When the point defect V_{S} in ordered Mg0.2Zn0.8S (space group No. 156) (1a position with (x, y, z) = (0, 0, 0.13)) is calculated with r2SCAN with HSE06 band edges, the trap level Et − Ev (+2/0) is 1.79 eV, the trap depth Ec − Et (+2/0) is 1.66 eV, the trap level Et − Ev (0/−1) is 3.12 eV, the trap depth Ec − Et (0/−1) is 0.33 eV, the trap level Et − Ev (−1/−2) is 3.34 eV and the trap depth Ec − Et (−1/−2) is 0.11 eV.